near-interface Si dangling bond (three Si–C back bonds) in Al₂O₃/4H-SiC(0001) after H addition, 0.9 Å from the Al₂O₃/4H-SiC(0001) Si-face interface (interface 1), on the 4H-SiC side by r²SCAN (remark: one site in one model; a lower structure may be missing; the same calculation in HSE06 missed its lab check) → binding energy (positive if bound) relative to interstitial H 4.8 Å into the 4H-SiC (Fermi level at the VBM of 4H-SiC) 1.48 eV, binding energy (positive if bound) relative to interstitial H 4.8 Å into the 4H-SiC (Fermi level at mid-gap of 4H-SiC) 3.91 eV, binding energy (positive if bound) relative to interstitial H 4.8 Å into the 4H-SiC (Fermi level at the CBM of 4H-SiC) 2.25 eV
polar dissociation of an isolated BF(OH)₂ molecule to BF(OH)⁺ and OH⁻ by electron impact by B2GP-PLYP-D3(BJ)//ωB97X-D3(BJ) (remark: not checked against measurements) → thermochemical threshold at 0 K 12.14 eV
amorphous In-Ga-Zn oxide (In:Ga:Zn = 1:1:2), Zn atom (neighbours O at 1.86, 1.87 and 1.99 Å; nearest metal In at 2.70 Å; 2.47 Å from the defect) at an O vacancy holding one H (charge 0; as H on metal; the missing O was bonded to 1 In, 1 Ga and 2 Zn; nearest metals Ga at 1.8 Å, Zn at 2.3 Å, In at 2.5 Å, Zn at 2.5 Å and Ga at 3.4 Å) by HSE06 on r²SCAN geometries (remark: a learned potential made the glass; this form is never the stable one in HSE06) → s-orbital spin population in the atom's PAW sphere 0.003 electrons, p-orbital spin population in the atom's PAW sphere 0.023 electrons, d spin density integrated over the atom's PAW sphere 0.030 electrons
GaN (wurtzite), In content 4.17% of cation sites, zero stress, single Ga₄₆In₂N₄₈ SQS, homogeneous polarization switching via the nonpolar h-BN-like phase by r²SCAN+rVV10 (remark: not checked against measurements) → ΔEsw (switching barrier) 483.2 meV per formula unit, energy difference between the reversed and initial states at fixed dopant positions 0.0 meV per formula unit, switched charge density along c divided by two (Ps) 132.9 μC/cm2
amorphous SiO₂ surface bearing 4.1 OH groups per nm², tetrakis(dimethylamido)hafnium adsorbed on a full inhibitor layer of trimethoxy(phenyl)silane (bound by SiPh(OMe)3 + H* → SiC8H11O2* + CH4O; 2.1 per nm²), slab cell with a surface area of 1.45 nm² by transition-state theory on rev-vdW-DF2//r²SCAN+rVV10 (remark: not checked against measurements; one patch of a glass that a learned potential made; the slab has a lower form; with estimated vibrations) → activation energy of non-dissociative desorption at 250 °C (Arrhenius) 0.67 eV, lg(k_des/s⁻¹), molecular desorption, T = 150 °C 11.1, lg(k_des/s⁻¹), molecular desorption, T = 250 °C 12.6
loss of one H atom from adsorbed CH₃CH₂CH₂ to the Cu(111) surface, leaving CH₃CHCH₂* and H* by RPBE//rev-vdW-DF2 (remark: not checked against measurements) → ΔE of reaction with adsorbates at infinite separation 0.19 eV
bare monoclinic-phase HfO₂ (1̄11) substrate, surface Hf atom (bonded to 6 O, and to F of the adsorbate; 1.4 Å below the adsorbate-free surface's top heavy atom; one of 2 alike) beside reacted WF6 (split into F5W (on Hf and O) and F (on Hf)), adsorbed at an areal density of 0.76/nm² by PBEsol ΔSCF on r²SCAN+rVV10 geometries (remark: its lab check passed, but had no case like this; its calibration, in a metal, may not carry over; other products may be lower; less sure for a transition metal in a compound) → BE(Hf 4f7/2) relative to E_vac of the surface prior to adsorption (single-line experimental calibration) 21.35 eV
cubic Rh (rhodium metal) [No. 225], randomly located nitrogen interstitial defects (N_i), c = 5.8/100 per lattice site, no phonons, direction-averaged by LDA + Kubo-Greenwood on PBEsol geometries (remark: not checked against measurements) → residual (zero-temperature) resistivity 12.5 micro-ohm cm, residual resistivity per unit defect concentration 2.2 μΩ cm per % of sites
gaseous Hf(OEt)4 by PBE0-D3(BJ) → Hf-O bond length (central atom to ligand) 1.918 Å, intrinsic atomic orbital partial charge on the central hafnium 1.56 e, Bader charge of the central Hf atom 2.69 e
ZnInGaO4 [R3m], Ta on In's site, ordered model, charge +2, no free-carrier scattering, 1e20 defects/cm³, averaged over directions by HSE06 (partly with r²SCAN force constants) + T-matrix and Boltzmann transport (remark: the same calculation in r2SCAN missed its lab check on dopants that give free carriers; the defect's scattering is probably a little low; the real, disordered material conducts heat much less well) → κL at 200 K 32.4 W/mK, κL at 400 K 14.9 W/mK, κL at 600 K 9.80 W/mK
Cu₂O(100) model of the Cu native oxide, with 5.6 bridging OH sites per nm², reaction Ru(tmm)(CO)3 → Ru(tmm)(CO)2* + CO (Ru(tmm)(CO)3 = tricarbonyl(trimethylenemethane)ruthenium) at a full inhibitor layer of butanethiol (bound by BuSH + OH* → C4H9S* + H2O; 5.6 per nm²), less one molecule per cell,, 1.43 nm² slab cell, gas phase at 10 Pa by transition-state theory on optB88-vdW//r²SCAN+rVV10 (remark: not checked against measurements; from a constrained structure, not a true saddle; with estimated vibrations) → Ea(from adsorbed state, 250 °C) in the Arrhenius rate law 4.03 eV, log10[k(250 °C)/s⁻¹] for the adsorbed precursor state reacting -26.5, log10 γ (γ = reaction probability per collision) at 250 °C -38.0
5-atom Cu cluster on bare Si0.5Ge0.5(100), with buckled dimers (p(2×2)) by r²SCAN+rVV10 (remark: this method missed its lab check; reactions weren't searched for, so a lower one may exist) → energy of the configuration with broken surface bonds relative to the lowest-energy intact one -0.05 eV
gas-phase reaction Fe(dmap)2 → Fe(dmap) + dmap, dmap: 1-dimethylamino-2-propoxo by PBE0-D3(BJ) (remark: a ground state's spin is unsure) → Fe-O bond length to the leaving ligand in the reactant 1.872 Å, Fe-N bond length to the leaving ligand in the reactant 2.219 Å, summed Wiberg-Mayer bond order to the departing ligand 0.68, q_Bader(LG), reactant (LG = leaving group) -0.66 e, electronic bond dissociation energy without fragment relaxation 480 kJ mol⁻¹
bare CoSi₂(111) slab whose topmost trilayer is Si–Co–Si, surface Co atom (bonded to H and 7 Si; 0.5 Å below the adsorbate-free surface's top heavy atom) beside reacted SiH3(NMe2) (split into C2H8NSi (on Co and Si) and H (on Co and Si)), adsorbed at an areal density of 0.91/nm² by RPBE ΔSCF on r²SCAN+rVV10 geometries (remark: its lab check passed, but had no case like this; other products may be lower) → Co 2p3/2 BE shift from the substrate signal -0.10 eV
Ge-O bond breaking by HF₂⁻(aq) in GeO₂ modeled as a Ge(OH)₂F-OGe(OH)₃ cluster, explicit solvation by 3 further H2O, 1 mol dm⁻³ etchant, by an associative mechanism by ωB97M-V/SMD//B3LYP-D4 (remark: this method missed its lab check) → ΔG of the reactant complex vs. separated reactants (25 °C) 9.4 kJ mol⁻¹, Gibbs energy of activation for TS1 measured from the separated reactants (Ge-F formation and H transfer, 25 °C) 11.0 kJ mol⁻¹, Gibbs free energy at 25 °C of adduct intermediate Int1 referenced to the infinitely separated reactants -26.9 kJ mol⁻¹, Gibbs free energy ΔG at 25 °C of the second transition state, in which the Ge–F bond forms and hydrogen is transferred, referenced to infinitely separated reactants 6.1 kJ mol⁻¹, Gibbs free energy change from the separated reactants to the second intermediate, an adduct, at 25 °C -13.0 kJ mol⁻¹, Int3 adduct free energy vs. free reactants (25 °C) -15.9 kJ mol⁻¹
reaction star-C4* → CCC* + C* on Ni/Si-terminated NiSi(111), star-C4: three bare carbon atoms around a fourth by harmonic transition-state theory on RPBE//rev-vdW-DF2 (remark: the surface itself rearranges) → log10 of the forward rate constant in s⁻¹ at 200 °C -1.1, log10 of the forward rate constant in s⁻¹ at 300 °C 1.5, log10 of the forward rate constant in s⁻¹ at 400 °C 3.3, log10(k_rev/s⁻¹) at 300 °C, per site at unit coverages -4.9
ionization of [Pt(NH₃)(H₂O)₃]²⁺ in water to H⁺ and the conjugate base [Pt(NH₃)(OH)(H₂O)₂]⁺ by PBE0-D3(BJ)/SMD//B3LYP-D4 with no outer waters and a literature proton hydration energy (remark: the same calculation in ωB97M-V/SMD missed its lab check; the method's mean absolute error on like measurements is 4.1 log units) → acid dissociation exponent at 25 °C 0.2
unsupported 5-cation-layer Hf₀.₅Zr₀.₅O₂ (101) slab cleaved from the tetragonal P42/nmc phase, 3 HCl adsorbed on each side of the slab per 45 Å² cell, Hf and Zr on alternating planes, indexed to a 3.6 × 3.6 × 5.2 Å bulk cell by r²SCAN+rVV10 (remark: not checked against measurements; it may have no barrier to the lower form; sensitive to the arrangement of H; only metastable; the k-mesh can miss a band edge) → ionisation energy on the higher-vacuum-level side 8.00 eV, E_vac − E_VBM at the surface with the lower E_vac 7.63 eV, electron affinity referenced to the higher of the slab's two vacuum levels 3.98 eV, EEA on the low-vacuum-level side of the slab 3.61 eV, theoretical band gap (counting any surface states) 4.0 eV
gas-phase reaction SiCl(CH3)3 + B(OH)(OSiH3)2 → Si(CH3)3(OB(OSiH3)2) + HCl, second reactant: a molecular model of boron's hydroxyl; surface modeled: silica by PW6B95-D3(BJ)//ωB97X-D3(BJ) (remark: not checked against measurements) → H(products) − H(reactants) at 298 K -3.3 kJ mol⁻¹
rock-salt lutetium monosulfide [No. 225], (110) single crystal, transport along [11̄0], fully diffuse surface scattering (p = 0) by r²SCAN + a Boltzmann size-effect model (remark: not checked against measurements; its bulk resistivity comes from a calculation that missed its lab check; the phonons aren't converged) → thin-film resistivity at 295 K and 5 nm thickness 38.8 micro-ohm cm, thin-film resistivity at 295 K and 10 nm thickness 31.9 micro-ohm cm, thin-film resistivity at 295 K and 20 nm thickness 28.8 micro-ohm cm
antifluorite dirhodium phosphide by r²SCAN (remark: not checked against measurements) → ballistic-limit conductance per cross-sectional area, current crossing the (001) plane 0.800 ×10¹⁵ S/m², ballistic-limit conductance per cross-sectional area, current crossing the (110) plane 0.771 ×10¹⁵ S/m², ballistic-limit conductance per cross-sectional area, current crossing the (111) plane 0.782 ×10¹⁵ S/m², average Sharvin conductance per unit area over all plane orientations 0.782 ×10¹⁵ S/m²
the gas-phase dissociative ionization e⁻ + Mo(CO)3(CNMe) → Mo(CO)2(CNMe) + CO⁺ + 2 e⁻, CNMe: methyl isocyanide by B2GP-PLYP-D3(BJ)//ωB97X-D3(BJ) (remark: not checked against measurements) → thermochemical threshold at 0 K 15.92 eV
SiO adsorbed on tetragonal MoSi₂(110) with mixed Mo/Si termination by rev-vdW-DF2 → ZPE change on adsorption 0.05 eV, q_ads (Bader) -0.88 e, work function change upon adsorption at one adsorbate per 1.25 nm² 0.16 eV, upper end of the adsorbate's harmonic vibrational spectrum 569 cm-1
Al₀.₇₅Sc₀.₂₅N in the zinc blende structure with magnesium occupying 4.17% of the cation sites and oxygen 4.17% of the anion sites, 0 GPa, Al₃₄Sc₁₂Mg₂N₄₆O₂ quasirandom supercell, single configuration by PBEsol (remark: not checked against measurements) → E − Ewz 97.6 meV per formula unit